Computed values

When the reaction BCl3 → BCl2* + Cl* on clean Si(100)-p(2×2) with buckled dimers (1.18 nm² surface unit cell) is calculated with r2SCAN+rVV10, the r(B–Si) for the bond formed, product structure is 2.01 Å and the r(Cl–Si) for the bond formed, product structure is 2.08 Å.